Simulation summary

Q: What does r2SCAN give for the In2AsP (001)–Y5Si3 interface?
A: The interface energy is -1.38 J/m2.

Task: estimate the r2SCAN+rVV10 result for cadmium (0001) on rutile-type titanium dioxide (101) (remark: this method failed a lab check: a work of adhesion's change between two substrates).
Answer: ideal work of separation 0.64 J/m2 and W_ad (capped at 2γ_metal) 0.64 J/m2

Q: What does r2SCAN with HSE06 band edges give for the 3C-SiC (100)–VCoSi interface (remark: this method failed its lab check)?
A: The n-type SBH is 0.44 eV and the p-type SBH is 1.78 eV.

Q: What does r2SCAN+rVV10 give for cubic copper(I) iodide (100) with a zinc tin arsenide (100) overlayer, lattice match 2 (remark: not checked against measurements)?
A: The valence band offset ΔE_v (positive if lower in the substrate) is -0.54 eV and the conduction band offset ΔE_c (positive if lower in the substrate) is -1.80 eV.

Q: What does r2SCAN+rVV10 give for lanthanum (001) on gallium nitride (11−20)?
A: The equilibrium interfacial distance d_0 is 2.17 Å.

Q: What does r2SCAN give for Gd on GaP(110)?
A: The interface energy is -2.70 J/m2.

Q: What does r2SCAN+rVV10 with HSE06 band edges give for hexagonal boron nitride (0001) with an aluminum antimonide (110) overlayer?
A: The valence band offset ΔE_v (positive if lower in the substrate) is 1.69 eV and the conduction band offset ΔE_c (positive if lower in the substrate) is -2.27 eV.

Q: What does r2SCAN+rVV10 give for hexagonal zinc sulfide (10-10) [4H polytype] on top of potassium triselenide (110)?
A: The ideal work of separation is 0.33 J/m2, the shortest interatomic distance across the interface is 2.45 Å and the interfacial dipole is 0.99 eV.

Task: estimate the r2SCAN+rVV10 with HSE06 band edges result for monolayer PtSe2 on Ru(10-11) (remark: this method failed a lab check: a barrier's change between two contacts, against spectra).
Answer: n-type SBH 1.202 eV and p-type SBH 0.539 eV

Q: What does r2SCAN+rVV10 with HSE06 band edges give for cadmium diarsenide (100) with an Ag3PSe4 (010) overlayer?
A: The valence band offset ΔE_v (positive if lower in the substrate) is -1.20 eV and the conduction band offset ΔE_c (positive if lower in the substrate) is -0.78 eV.

Task: estimate the r2SCAN result for As in place of Si at the interface of CoSi2(001) on Si(001), with half a plane of Co (0.84×10¹⁴ per cm²) (remark: a nearly equal site gives another shift; an idealized interface; this method failed its lab check).
Answer: ΔΦ_Bn (doped − undoped) -0.12 eV

Q: What does r2SCAN with HSE06 band edges give for TaNi2Ga on AlGaSb2(110) (remark: this method failed its lab check)?
A: The n-type SBH is 0.25 eV and the p-type SBH is 0.60 eV.

Q: What does r2SCAN+rVV10 give for W(110) on ZnO(10−10) (wurtzite structure)?
A: The equilibrium interfacial distance d_0 is 1.98 Å.

Q: What does r2SCAN+rVV10 give for chromium (110) on TiAl-terminated Ti3AlC (111)?
A: The ideal work of separation is 4.44 J/m2, the W_ad (capped at 2γ_metal) is 4.44 J/m2, the equilibrium contact angle is 65 deg and the equilibrium interfacial distance d_0 is 2.24 Å.

Q: What does r2SCAN give for the indium arsenide (110)–zirconium disilicide interface?
A: The interface energy is 0.11 J/m2.

Task: estimate the r2SCAN with hybrid band edges result for Sc0.9Ba0.1O1.45/4H-SiC (remark: a learned potential made the glass).
Answer: hole tunneling barrier 1.904 eV